Computed values

rocksalt lanthanum monotelluride in Fm-3m | DFT (PBEsol) (remark: without LO-TO splitting) | highest zone-center phonon: 156 cm⁻¹
L21-TiNi2Al | r2SCAN meta-GGA (remark: without LO-TO splitting) | highest zone-center phonon: 331 cm⁻¹
SrAgP in P63/mmc | DFT (PBEsol) (remark: without LO-TO splitting) | highest zone-center phonon: 251 cm⁻¹
NiWMoAl in F-43m | r2SCAN meta-GGA (remark: without LO-TO splitting) | highest zone-center phonon: 309 cm⁻¹